DFT results

The reaction N-H* + SiMe2(OMe)2 → N-SiMe2(OMe)* + MeOH (first ligand exchange) on (0001) surface of β-Si₃N₄ covered with NH₂ (6.0 nm⁻²) and NH (6.0 nm⁻²) (1.50 nm² cell) was studied in r²SCAN+rVV10, where its length of the newly formed Si–N bond in the product equals 1.70 Å.